Simulation summary

| Crystal | Space group | System | Functional | Remark | Result |
|---|---|---|---|---|---|
| α-Al2O3 | R-3c | Al vacancy next to a C-on-Al substitution (V_Al–C_Al), charge -1, spin 1/2, about C1 symmetry, nucleus: O with 3 Al at 1.77 to 1.86 Å, 3.14 Å from the atom with the most spin | r2SCAN on HSE06 geometries | - | eQV_zz/h at the ¹⁷O nucleus 1.87 MHz; Voronoi spin population of the atom 0.049 electrons |
| YF3 surface with (010) orientation | - | reaction Y(TMEDA)* + 3 F* → Y vacancy + YF3(TMEDA)(g) (TMEDA = tetramethylethylenediamine) at a top Y atom (originally bonded to 8 F), surface unit cell of 1.66 nm² | RPBE//r2SCAN+rVV10 | not checked against measurements | desorption energy of the volatile etch product 1.53 eV |